First-principles data

Compound, Case, Method, Remark, ω_max(Γ) [cm-1]
elpasolite K2LiAlH6, "biaxial ε∥ = +1.6%, (001) plane", PBEsol, without LO-TO splitting, 1463